Computed values

Formula	System	Functional	Remark	C_Q (e²qQ/h) of ¹⁷O [MHz]
amorphous-phase InGaZnO4	O atom (bonded to 1 In, 2 Ga and 1 Zn; 2.60 Å from the defect) at an O vacancy holding one H (charge +1; as H on metal; the missing O was bonded to 1 In, 1 Ga and 1 Zn; nearest metals Zn at 2.0 Å, Ga at 2.0 Å, In at 2.5 Å, Ga at 2.7 Å and Ga at 3.1 Å)	HSE06 on r2SCAN geometries	such values missed their lab check; a learned potential made the glass	3.40